When SiI2N(C(CH3)(NCH3))(CH3) adsorbed on Ni/Si-terminated NiSi(010) (axes b < a < c) is calculated with rev-vdW-DF2, the intra-adsorbate C–C bond length is 1.52 angstrom, the intra-adsorbate N–Si bond length is 1.80 angstrom and the length of the longest Si-I bond within the adsorbed species is 2.82 angstrom.

We ran RPBE//r2SCAN+rVV10 on the removal of one surface atom as Mo(g) on initially bare Mo(110), after adsorbing 3.6 Cl per nm² (0.84 nm² cell) (remark: not checked against measurements; an upper bound) and found that its E_rem, lowest value among the sites found, any ligands sourced from the surface is 6.39 eV.

We ran HSE06 ΔSCF on r2SCAN+rVV10 geometries on a Si atom (bonded to 3 H and N) of intact adsorbed SiH3(NEt2) on unpassivated silicon (100) in the p(2×2) tilted-dimer structure (coverage 0.85 per nm²) (remark: its lab check passed, but had no case like this; at best metastable, as a reacted form is lower) and found that its Si 2p3/2 core-level binding energy (CLBE, from the surface's pre-adsorption vacuum level, aligned to one measured peak) is 106.28 eV and its EB(Si 2p3/2) − EB(substrate Si 2p3/2) is 1.99 eV.

We ran DFT-r2SCAN on an O atom (bonded to 1 In, 2 Ga and 1 Zn at 1.86 to 2.20 Å) in a-InGaZnO4 cooled at a rate of 270 × 10¹² K/s (defect-free, quenched sample 7) (remark: such values missed their lab check; a learned potential made the glass; the sign means little, as η is near 1) and found that its ¹⁷O quadrupole coupling constant (C_Q) is 1.67 MHz and its quadrupole asymmetry parameter η is 0.99.

We ran PBEsol (partly with r2SCAN force constants) + T-matrix and Boltzmann transport on Cr on Ge's site in diamond-cubic Ge [Fd-3m] (charge -1, 3 unpaired electrons, no free-carrier scattering, 1e20 defects/cm³) (remark: the same calculation in r2SCAN missed its lab check on dopants that give free carriers; leaves out scattering by the defect's spin or reorientation; from a small supercell, whose images affect the defect strongly; the host's gap nearly or wholly closes in this functional) and found that its mean defect-induced phonon scattering rate at 0.5 THz is 1.5 ns⁻¹, its mean defect-induced phonon scattering rate at 1 THz is 330 ns⁻¹, its mean defect-induced phonon scattering rate at 1.5 THz is 53 ns⁻¹, its mean defect-induced phonon scattering rate at 2 THz is 88 ns⁻¹, its mean defect-induced phonon scattering rate at 3 THz is 69 ns⁻¹ and its mean defect-induced phonon scattering rate at 4 THz is 6.2 ns⁻¹.

We ran r2SCAN+rVV10 on ZrO2:Al (Pca2₁, 6.25% cation-site substitution, 1.56% of O sites vacant for charge balance) ((111) film at -1% biaxial strain, one quasi-random Zr30Al2O63 cell, uniform polarization reversal with the polar and spacer layers swapping roles) (remark: the polar phase is strongly distorted) and found that its VTS per cation is 33.69 Å³ and its theoretical VBM–CBM gap (at the transition state) is 4.0 eV.

When the reaction Ru(tmm)(CO)3 → Ru(CO)3* + tmm* (Ru(tmm)(CO)3 = tricarbonyl(trimethylenemethane)ruthenium) at a full inhibitor layer of 1-octanethiol (bound by OctSH → C8H17S* + ½ H2; 6.1 per nm²) on bare (111) face of copper (1.48 nm² cell, gas at 10 Pa) is calculated with transition-state theory on optB88-vdW//r2SCAN+rVV10 (remark: not checked against measurements; from a constrained structure, not a true saddle; the final products' energy is unknown; the inhibitors move aside, over an unknown barrier; with estimated vibrations), the log10 of the site-normalised net rate (s⁻¹) at 150 °C, parallel reactions not considered is -103.3, the log10 of the site-normalised net rate (s⁻¹) at 250 °C, parallel reactions not considered is -83.6 and the log10 of the site-normalised net rate (s⁻¹) at 350 °C, parallel reactions not considered is -70.2.

We ran r2SCAN ΔSCF on a zinc atom occupying a silicon lattice site in alpha-quartz silicon dioxide [P3221] (charge -2, atom: Si with 4 O at 1.56 to 1.65 Å, 3.1 Å from the defect) (remark: such values missed their lab check; the frozen core may make Si's shifts 10 to 20% too large) and found that its EB(Si 2p) − EB(Si 2p, perfect crystal) is -2.62 eV, its initial-state term of ΔEB(Si 2p) (defective minus perfect crystal) is -2.54 eV and its screening contribution to the Si 2p binding-energy shift with respect to the pristine crystal is -0.08 eV.